The Ag 3d core level of Ag3AsS4 in Pmn21, no. 31 (reference: silver, in space group 225) was studied in DFT (r2SCAN), where its binding energy from the valence band top equals 367.38 eV, its binding energy shift equals -0.92 eV, its initial state part of the shift equals -1.72 eV and its screening part of the shift equals 0.80 eV.